RPBE gives diffusion of Th through the fcc Ir lattice (remark: the same calculation in r2SCAN missed its lab check) a Q (formation + migration) of 2.86 eV.